First-principles data

According to PBEsol+DMFT, MnAl2S2Se2 (P1) has a largest lasting moment of a d shell in the paramagnet of 4.808 μB and a largest instantaneous moment of a d shell of 4.828 μB.